Calculated properties

CrCo2 in Immm, #71 | r²SCAN (remark: doubtful) | heat of formation: 0.22 eV/atom